We ran Stillinger-Weber (force field) on CdHg₆SeTe₄S₂ (space group Cm) and found that its shear modulus (Hill average) is 17.79 GPa, its Young's modulus (Hill average) is 47.60 GPa, its highest zone-centre vibration of the computed cell is 332.7 cm⁻¹, its energy of mixing from CdHg6SeTe6 and CdHg6SeS6 in the Imm2 structure is 9.980 meV/atom, its Poisson's ratio (Hill average) is 0.338 and its longitudinal speed of sound in a polycrystal is 3.064 km/s.
We ran DFT (PBEsol) on Nb₄CoIr₃Pb₄ (space group P-43m) and found that its shear modulus (Hill average) is 58.32 GPa, its Young's modulus (Hill average) is 156.9 GPa, its highest zone-centre vibration of the computed cell is 239.6 cm⁻¹, its energy of mixing from NbIrPb and NbCoPb in the F-43m structure is 7.881 meV/atom, its Poisson's ratio (Hill average) is 0.345 and its longitudinal speed of sound in a polycrystal is 4.382 km/s.